Within DFT (r2SCAN), MnNi14Al (#123) is found to have a net spin moment of 0.77 μB/atom.
RbU(SO4)2 (#194) was studied in r2SCAN+U, where its net spin moment equals 0.25 μB/atom.
EuSn(AsO4)2 (#12) was studied in DFT (r2SCAN), where its net spin moment equals 0.00 μB/atom.
Within r2SCAN+rVV10, Cs3CeNp3S8 (#166) is found to have a net spin moment of 0.80 μB/atom.
V2PtSi2 (P4/mbm) was studied in DFT (r2SCAN), where its net spin moment equals 0.00 μB/atom.
Within DFT (r2SCAN), NaCu2PdCl6 (#148) is found to have a net spin moment of 0.10 μB/atom.
Ti4CoC2 (#63) was studied in DFT (r2SCAN), where its net spin moment equals 0.00 μB/atom.
ZrVSi2O7 (#5) was studied in r2SCAN+U, where its net spin moment equals 0.00 μB/atom.
Within DFT (r2SCAN), CuSO4 (#15) is found to have a net spin moment of 0.00 μB/atom.
Ba4BiP2 (#122) was studied in r2SCAN+rVV10, where its net spin moment equals 0.08 μB/atom.
Within DFT (r2SCAN), TiTaFeRu (F-43m) is found to have a net spin moment of 0.00 μB/atom.
TlCuBr5 (#15) was studied in r2SCAN+rVV10, where its net spin moment equals 0.00 μB/atom.
Within DFT (r2SCAN), TiCoNi2 (#139) is found to have a net spin moment of 0.39 μB/atom.
Within DFT (r2SCAN), EuCu2Sn2 (#12) is found to have a net spin moment of 0.00 μB/atom.
Within r2SCAN+U, ZnFeNpO6 (#163) is found to have a net spin moment of 0.00 μB/atom.
AlCrMoO6 (#102) was studied in r2SCAN+U, where its net spin moment equals 0.00 μB/atom.
rhombohedral CeOF was studied in r2SCAN+U, where its net spin moment equals 0.33 μB/atom.
Within r2SCAN+rVV10, Rb4U3Se10 (I4/mmm) is found to have a net spin moment of 0.00 μB/atom.
Within DFT (r2SCAN), AgMnSnSe4 (Imma) is found to have a net spin moment of 0.56 μB/atom.
Pd3Pt12Cu (#123) was studied in DFT (r2SCAN), where its net spin moment equals 0.11 μB/atom.
Ti2V2Co (#139) was studied in DFT (r2SCAN), where its net spin moment equals 0.00 μB/atom.
BaYCo4O7 (#9) was studied in r2SCAN+U, where its net spin moment equals 0.08 μB/atom.
Within DFT (r2SCAN), ScCo2Ga3 (#191) is found to have a net spin moment of 0.08 μB/atom.
Within DFT (r2SCAN), Ag5Cl5F2 (C2/m) is found to have a net spin moment of 0.00 μB/atom.